Ir(CH₂CHCH₂)₃ on Ir(111) with 5.6 preadsorbed NH per nm², periodic surface cell of 1.61 square nanometres by RPBE//rev-vdW-DF2 (remark: the same calculation in rev-vdW-DF2 missed its lab check on clean surfaces; the layer has a lower arrangement that the search missed; the search may have missed a lower arrangement of the layer; it binds differently on the clean surface) => change in adsorption energy relative to the clean surface (positive = weaker binding) 0.18 eV
P diffusion along the Σ5 (310)[001] symmetric tilt grain boundary in bcc Mo by r²SCAN (remark: this method missed its lab check) => energy penalty for substitutional occupancy by P relative to its most stable state there 0.35 eV, energy of the P interstitial/interstitialcy relative to the lowest-energy P configuration there 0.00 eV
hydroxylated wurtzite ZnO(0001) (5.6 bridging OH/nm²), surface O atom (bonded to H and Zn, and to Si of the adsorbate; donating an H bond to O; 0.6 Å above the adsorbate-free surface's top heavy atom) beside intact adsorbed trisilylamine, 0.92 nm⁻² coverage by PBEsol ΔSCF on r2SCAN+rVV10 geometries (remark: its lab check passed, but had no case like this; the slab has an unscreened polarization field; the slab's own field lowers the top's lines by roughly 0.2 eV against the substrate's; at best metastable, as a reacted form is lower; a bond of the surface opens) => O 1s binding energy (referenced to the vacuum level of the adsorbate-free surface, calibrated to one measured line) 534.64 eV, O 1s core-level shift with respect to the substrate line 1.12 eV
O vacancy complexed with NH near the o-Hf₀.₅Zr₀.₅O₂(100)/a-SiO₂ heterointerface, in o-Hf₀.₅Zr₀.₅O₂, 0.3 Å away from interface 1 by TASK (remark: one site in one model; a metastable level in HSE06; a nearby site is lower; a lower state of another sort isn't counted; includes a wider rearrangement of the stack; its depth differs with its charge; the same calculation in HSE06 missed its lab check) => Fermi energy, from the orthorhombic Hf₀.₅Zr₀.₅O₂ VBM, at which charge states +2 and +1 are equally stable 0.91 eV
carbon substituted for silicon near the interface of SiO₂ with the (112̄0) face of 4H-SiC, z = 0.6 Å into a-SiO₂ (z = 0 at interface 2), bonding neighbors: 1 C, 3 O by HSE06 (remark: one site in one model; involves a charge that breaks a bond of the interface's own; this method missed its lab check; includes rebonding) => vertical -1-to-0 level measured from the valence band maximum of 4H-SiC 0.41 eV, Franck-Condon shift in the final state of the -1 → 0 charge transition 2.06 eV, mass-weighted atomic displacement on charge capture or emission, ΔQ (0/-1) 8.9 amu^½ Å
4H-SiC in P63mc, Hg on Si's site, 4H polytype, charge 0, spin 1, on the hexagonal site of Si, about Cs symmetry, nucleus: Si with 4 C at 1.85 to 1.89 Å, 1.85 Å from the atom with the most spin, mean of 4 alike by r2SCAN on HSE06 geometries (remark: the isotropic part lacks core polarization) => isotropic ²⁹Si hyperfine parameter A_iso 9.32 MHz, silicon-29 dipolar hyperfine coupling constant (A∥ − A_iso)/2 -0.22 MHz
N impurity at the Σ27 (115)/[11̄0] symmetric tilt grain boundary in fcc Cu, interstitially segregated, 1.0 solute atoms per square nanometre by PBEsol + Landauer transport (remark: the same calculation in r2SCAN missed its lab check on pure metals' clean boundaries; may depend on the cell's size; may not be converged; the boundary changed form in its last relaxation) => added area-specific resistance vs. the undoped boundary 0.157 fΩ m², resistance-area product 0.279 fΩ m², mean electron reflectance 24.0 %, areal Landauer conductance 0.8605 ×10¹⁵ S/m²
the gas-phase ion-pair formation e⁻ + BMe2(NC4H8) → BMe(NC4H8)⁺ + CH3⁻ + e⁻, ligand: pyrrolidino by B2GP-PLYP-D3(BJ)//ωB97X-D3(BJ) (remark: not checked against measurements) => reaction threshold energy from thermochemistry at 0 K 9.77 eV